Calculated properties

transition-state theory on r2SCAN+rVV10 run on bare Mo(110), H2 adsorbed, 1.12 nm² cell finished: Arrhenius activation energy of molecular desorption at 250 °C = 0.45 eV, log10 of the prefactor of molecular desorption in s⁻¹ at 250 °C = 14.5, log10 k_des (k_des in s⁻¹) for desorption of the intact molecule at 150 °C = 9.2, log10 k_des (k_des in s⁻¹) for desorption of the intact molecule at 250 °C = 10.2, log10 k_des (k_des in s⁻¹) for desorption of the intact molecule at 350 °C = 10.9, log10 k_des (k_des in s⁻¹) for desorption of the intact molecule at 450 °C = 11.4
transition-state theory on optB88-vdW//r2SCAN+rVV10 run on TiN(111), with a full layer of NH in the places of the next N, tetrakis(dimethylamido)hafnium adsorbed, 0.93 nm² cell (remark: not checked against measurements) finished: Arrhenius activation energy of molecular desorption at 250 °C = 1.01 eV, log10 k_des (k_des in s⁻¹) for desorption of the intact molecule at 150 °C = 7.7, log10 k_des (k_des in s⁻¹) for desorption of the intact molecule at 250 °C = 10.0, log10 k_des (k_des in s⁻¹) for desorption of the intact molecule at 350 °C = 11.5, log10 k_des (k_des in s⁻¹) for desorption of the intact molecule at 450 °C = 12.6
transition-state theory on r2SCAN+rVV10 run on Cu2O(100) with 5.6 bridging OH per 100 Å² (model for the native oxide on copper), bis(ethylcyclopentadienyl)ruthenium adsorbed on a full inhibitor layer of aniline (bound by aniline + OH* → C6H6N* + H2O; 4.2 per nm²), less one molecule per cell,, 1.43 nm² periodic slab model (remark: not checked against measurements; with estimated vibrations) finished: Arrhenius activation energy of molecular desorption at 250 °C = 0.70 eV, log10 of the prefactor of molecular desorption in s⁻¹ at 250 °C = 18.2, log10 k_des (k_des in s⁻¹) for desorption of the intact molecule at 150 °C = 9.9, log10 k_des (k_des in s⁻¹) for desorption of the intact molecule at 250 °C = 11.5, log10 k_des (k_des in s⁻¹) for desorption of the intact molecule at 350 °C = 12.6
transition-state theory on r2SCAN+rVV10 run on a-SiO2 with a surface OH coverage of 4.1 per nm², tricarbonyl(trimethylenemethane)ruthenium adsorbed on a full inhibitor layer of benzotriazole (bound by benzotriazole + OH* → C6H4N3* + H2O; 2.1 per nm²), 1.45 nm² periodic slab model (remark: not checked against measurements; one patch of a glass that a learned potential made; the slab has a lower form; with estimated vibrations) finished: Arrhenius activation energy of molecular desorption at 250 °C = 0.67 eV, log10 of the prefactor of molecular desorption in s⁻¹ at 250 °C = 17.6, log10 k_des (k_des in s⁻¹) for desorption of the intact molecule at 150 °C = 9.5, log10 k_des (k_des in s⁻¹) for desorption of the intact molecule at 250 °C = 11.1, log10 k_des (k_des in s⁻¹) for desorption of the intact molecule at 350 °C = 12.1
transition-state theory on ωB97M-V//r2SCAN+rVV10 run on a-Al2O3 with a surface OH coverage of 7.2 per nm², HfCl4 adsorbed on a full inhibitor layer of ethanol (bound by EtOH + OH* → C2H5O* + H2O; 5.4 per nm²), less one molecule per cell,, 1.11 nm² periodic slab model (remark: not checked against measurements; one patch of a glass that a learned potential made; the slab has a lower form; with estimated vibrations) finished: Arrhenius activation energy of molecular desorption at 250 °C = 1.66 eV, log10 k_des (k_des in s⁻¹) for desorption of the intact molecule at 150 °C = -2.1, log10 k_des (k_des in s⁻¹) for desorption of the intact molecule at 250 °C = 1.7, log10 k_des (k_des in s⁻¹) for desorption of the intact molecule at 350 °C = 4.3
transition-state theory on r2SCAN+rVV10 run on bare Cu(111), N,N-dimethylaniline adsorbed, 0.88 nm² cell finished: Arrhenius activation energy of molecular desorption at 250 °C = 1.24 eV, log10 of the prefactor of molecular desorption in s⁻¹ at 250 °C = 17.3, log10 k_des (k_des in s⁻¹) for desorption of the intact molecule at 150 °C = 2.5, log10 k_des (k_des in s⁻¹) for desorption of the intact molecule at 250 °C = 5.4, log10 k_des (k_des in s⁻¹) for desorption of the intact molecule at 350 °C = 7.3, log10 k_des (k_des in s⁻¹) for desorption of the intact molecule at 450 °C = 8.6
transition-state theory on optB88-vdW//r2SCAN+rVV10 run on bare ruthenium(0001), isopropoxodimethylaluminium adsorbed on a full inhibitor layer of acetylacetone (enol) (bound by Hacac → C5H7O2* + ½ H2; 2.5 per nm²), 1.57 nm² periodic slab model (remark: not checked against measurements; with estimated vibrations) finished: Arrhenius activation energy of molecular desorption at 250 °C = 1.49 eV, log10 k_des (k_des in s⁻¹) for desorption of the intact molecule at 150 °C = 1.9, log10 k_des (k_des in s⁻¹) for desorption of the intact molecule at 250 °C = 5.3, log10 k_des (k_des in s⁻¹) for desorption of the intact molecule at 350 °C = 7.6
transition-state theory on ωB97M-V//r2SCAN+rVV10 run on a-HfO2 with a surface OH coverage of 6.7 per nm², HfCl4 adsorbed on a full inhibitor layer of hexanethiol (bound by HexSH + OH* → C6H13S* + H2O; 4.2 per nm²), less one molecule per cell,, 1.19 nm² periodic slab model (remark: not checked against measurements; one patch of a glass that a learned potential made; with estimated vibrations) finished: Arrhenius activation energy of molecular desorption at 250 °C = 2.20 eV, log10 k_des (k_des in s⁻¹) for desorption of the intact molecule at 150 °C = -8.5, log10 k_des (k_des in s⁻¹) for desorption of the intact molecule at 250 °C = -3.5, log10 k_des (k_des in s⁻¹) for desorption of the intact molecule at 350 °C = -0.1